Computed values

At the DFT-PBEsol level, CaV2O6 [C2/m] (+2.4% biaxial strain in the (001) plane, other dimensions held) shows an energy relative to the unstrained cell of 4.612 meV/atom and a mean in-plane stress, positive in tension of 2.498 GPa. According to DFT-PBEsol, Ga₄Al₃P₃Sb₄ [R3m] (+1.6% (0001) biaxial strain, out-of-plane dimension fixed) has an energy relative to the unstrained cell of 5.517 meV/atom and a mean in-plane stress, positive in tension of 2.220 GPa. At the Stillinger-Weber (force field) level, Cd₃HgS₄ [R3m] (under biaxial strain of +1% in the (112̄0) plane) shows an energy relative to the unstrained cell of 1.989 meV/atom and a mean in-plane stress, positive in tension of 1.256 GPa. According to DFT (LDA), Ga₄SbAs₃ [Cm] (-1.5% [001] uniaxial strain) has an energy relative to the unstrained cell of 1.686 meV/atom and a uniaxial stress, positive in tension of -1.507 GPa. At the Buckingham (force field) level, titanium(IV) oxide-B ([001], [010] shear strain component = +6.75%) shows an energy relative to the unstrained cell of 6.216 meV/atom and a shear stress of 2.557 GPa. According to PET-OMat-S (machine-learned potential), ScAgV2O7 [C2] (-1.6% uniaxial strain along [100]) has an energy relative to the unstrained cell of 0.930 meV/atom and a uniaxial stress, positive in tension of -1.275 GPa. According to PET-OMAD-S (machine-learned potential), Pb₃Si₁₃ [R3m] (+1.5% [0001] uniaxial strain) has an energy relative to the unstrained cell of 1.691 meV/atom and a uniaxial stress, positive in tension of 1.575 GPa. At the MACE-MPA-0 (machine-learned potential) level, NbW₂Mo₈ [C2/m] (under biaxial strain of +1.2% in the (001) plane) shows an energy relative to the unstrained cell of 5.571 meV/atom and a mean in-plane stress, positive in tension of 4.589 GPa. At the DFT-r2SCAN level, rhombohedral perovskite LaNiO₃ (+1.2% [11̄00] uniaxial strain) shows an energy relative to the unstrained cell of 0.283 meV/atom and a uniaxial stress, positive in tension of 1.723 GPa. At the SevenNet-l3i5 (machine-learned potential) level, Mg₄ZnS₅ [R3m] (+1.5% [112̄0] uniaxial strain) shows an energy relative to the unstrained cell of 0.924 meV/atom and a uniaxial stress, positive in tension of 0.871 GPa. At the r2SCAN+D3(BJ) level, W2MoS2Se2Te2 [P3m1] (+3% biaxial strain in the (0001) plane) shows an energy relative to the unstrained cell of 25.40 meV/atom and a mean in-plane stress, positive in tension of 5.971 GPa. At the MACE-MPA-0 (machine-learned potential) level, Ag₄Sn₃Se₈ [R3̄m] (-2.4% (112̄0) biaxial strain, out-of-plane dimension fixed) shows an energy relative to the unstrained cell of 8.631 meV/atom and a mean in-plane stress, positive in tension of -3.054 GPa. At the DFT-r2SCAN level, HfO (hafnium(II) oxide) [P6̄2m] (uniaxially strained by -3% along [112̄0], zero transverse strain) shows an energy relative to the unstrained cell of 14.45 meV/atom and a uniaxial stress, positive in tension of -12.71 GPa. According to rVV10, C₄H₆AuF₆N₂P [Pa3̄] (-2% [110] uniaxial strain) (remark: doubtful: the cell may not be fully relaxed) has an energy relative to the unstrained cell of 0.176 meV/atom. At the GFN1-xTB (tight binding) level, NiCo₃Si₈ [Cmmm] (under biaxial strain of -1.6% in the (001) plane) shows an energy relative to the unstrained cell of 4.382 meV/atom and a mean in-plane stress, positive in tension of -3.606 GPa. At the HSE06+D3(BJ) level, Sb4Se3 [R-3m] (-1.5% biaxial strain in the (0001) plane) shows an energy relative to the unstrained cell of 3.206 meV/atom and a mean in-plane stress, positive in tension of -1.348 GPa. According to EAM (force field), TiMoCo₆ [P6̄m2] (under biaxial strain of -3% in the (0001) plane) has an energy relative to the unstrained cell of 23.61 meV/atom and a mean in-plane stress, positive in tension of -11.00 GPa. According to DFT-PBEsol, Ag2InSeS2 [Cc] (+1% biaxial strain in the (001) plane) has an energy relative to the unstrained cell of 1.122 meV/atom and a mean in-plane stress, positive in tension of 0.830 GPa. According to PET-MAD-S 1.6 (machine-learned potential), γ''-NbNi3 [I4/mmm] (-1.5% biaxial strain in the (001) plane) has an energy relative to the unstrained cell of 5.818 meV/atom and a mean in-plane stress, positive in tension of -5.237 GPa. At the DFT-PBEsol level, Ag₂HgGeSe₄ [Pmn2₁] (under biaxial strain of -1% in the (001) plane) shows an energy relative to the unstrained cell of 1.294 meV/atom and a mean in-plane stress, positive in tension of -0.758 GPa. At the MEAM (force field) level, CoCu₂ [P3̄m1] (+3% (0001) biaxial strain, out-of-plane dimension fixed) shows an energy relative to the unstrained cell of 23.51 meV/atom and a mean in-plane stress, positive in tension of 9.868 GPa. According to MACE-MPA-0 (machine-learned potential), EuFCl [P4/nmm] (+1% uniaxial strain along [001]) has an energy relative to the unstrained cell of 0.321 meV/atom and a uniaxial stress, positive in tension of 0.519 GPa. At the MACE-MPA-0 (machine-learned potential) level, Ni₈Al₂P [Immm] (uniaxially strained by +2.4% along [100], zero transverse strain) shows an energy relative to the unstrained cell of 5.870 meV/atom and a uniaxial stress, positive in tension of 6.584 GPa. At the DFT-r2SCAN level, In₂AlN₂As [P3m1] (under biaxial strain of -2% in the (0001) plane) (remark: doubtful) shows an energy relative to the unstrained cell of 8.442 meV/atom.